Within r²SCAN on HSE06 geometries, Au_Si–F_i in diamond cubic Si (charge +1, spin 1/2, about Cs symmetry, nucleus: Si with 4 Si at 2.35 to 2.36 Å, 3.69 Å from the atom with the most spin, mean of 2 alike) (remark: the isotropic part lacks core polarization) is found to have an isotropic ²⁹Si hyperfine parameter A_iso of -17.6 MHz and a ²⁹Si dipolar hyperfine coupling T (A∥ = a_iso + 2T) of -2.85 MHz.